Simulation summary

Calculations on the HfCoGe<sub>2</sub> (1 0 0) surface [P4/nmm, no. 129] (11.3 Å thick film) with r²SCAN+rVV10 yield a density of states within about 0.2 eV of the Fermi energy of 0.476 states/eV per atom. With BEEF-vdW, we obtain for the (111) surface of alpha′-Ag3In [Pm-3m] (4.8 Å film) (remark: doubtful: the k-mesh, or the interpolation on it, may be too coarse) a density of states within about 0.2 eV of the Fermi energy of 0.136 states/eV per atom. With optB86b-vdW, we obtain for the (001) surface of Mg2Si [Pnma] (12.0 Å film) a density of states within about 0.2 eV of the Fermi energy of 0.202 states/eV per atom. Calculations on the SrMg<sub>5</sub>In<sub>2</sub> (0 1 0) surface [Immm, no. 71] (13.0 Å thick film) with GGA-PBEsol yield a density of states within about 0.2 eV of the Fermi energy of 0.455 states/eV per atom. Calculations on the CaNiGe (1 0 0) surface [P4/nmm, no. 129] (12.4 Å thick film) with HSE yield a density of states within about 0.2 eV of the Fermi energy of 0.466 states/eV per atom. Calculations on the GaSb (0001) surface [R-3m, no. 166] (14.2 Å thick film) with GGA-PBEsol yield a density of states within about 0.2 eV of the Fermi energy of 0.637 states/eV per atom. Calculations on Ti<sub>4</sub>CuGa<sub>5</sub> [P4/m, no. 83] with GGA-PBEsol yield a density of states within about 0.2 eV of the Fermi energy of 0.631 states/eV per atom, a Voigt–Reuss–Hill shear modulus of 70.23 GPa, an aggregate Young's modulus Y (VRH) of 178.2 GPa, an elastic modulus C<sub>11</sub> of 208.2 GPa, an elastic modulus C<sub>12</sub> of 80.19 GPa and an elastic modulus C<sub>13</sub> of 97.87 GPa. Calculations on the Fe<sub>2</sub>Co<sub>2</sub>Pd (1 0 1) surface [I4/mmm, no. 139] (10.9 Å thick film) with r²SCAN yield a density of states within about 0.2 eV of the Fermi energy of 0.610 states/eV per atom, a spin polarization around the Fermi energy of -58.96 % and a largest on-site spin moment of 3.207 μ_B. Calculations on the VCo<sub>3</sub>Ni<sub>4</sub> (1 0 0) surface [I4/mmm, no. 139] (3.4 Å thick film) with PBEsol+SOC (remark: doubtful) yield a density of states within about 0.2 eV of the Fermi energy of 1.552 states/eV per atom, a largest on-site spin moment of 1.857 μ_B and a maximum on-site orbital magnetic moment (absolute value) of 0.098 μ_B. With BEEF-vdW, we obtain for the Ti<sub>5</sub>Se<sub>4</sub> (0 0 1) surface [I4/m, no. 87] (6.9 Å thick film) a density of states within about 0.2 eV of the Fermi energy of 1.176 states/eV per atom. With BLYP, we obtain for the HfRuSi (1 0 0) surface [Pnma, no. 62] (12.7 Å thick film) a density of states within about 0.2 eV of the Fermi energy of 0.702 states/eV per atom. Calculations on the Mg<sub>3</sub>YZn<sub>3</sub> (0001) surface [P6<sub>3</sub>/m, no. 176] (11.4 Å thick film) with r²SCAN+D3(BJ)-ATM yield a density of states within about 0.2 eV of the Fermi energy of 0.568 states/eV per atom.